Simulation summary

Crystal; Case; Method; Remark; Lower limit of log10 r_uptake(Ru(0001)) − log10 r_uptake(SiOCH) at 150 °C; log10(uptake rate on Ru(0001) / uptake rate on SiOCH) at 150 °C, upper limit
bare Ru(0001) versus methylated amorphous SiO2 (a model of SiOCH), with 2.8 Si-CH3 and 1.4 OH per nm²; "initial uptake of (2,4-dimethylpentadienyl)(ethylcyclopentadienyl)ruthenium after the inhibitor (dimethylamino)trimethylsilane (100 Pa; a layer with a one-molecule gap in each cell wherever it stays, which leaves SiOCH with none), precursor at 10 Pa"; transition-state theory on rev-vdW-DF2//r2SCAN+rVV10 (no better than guessing on published processes); "this method missed its lab check on sticking probabilities; first steps on ideal surfaces, not a film's selectivity; one patch of a glass that a learned potential made; the limits are for a further step that takes 1 s or no time; the slab may have a lower form; this approach missed its lab check on selectivity; uptake on Ru(0001) may be too high; uptake on SiOCH may be too low"; 11.8; 13.3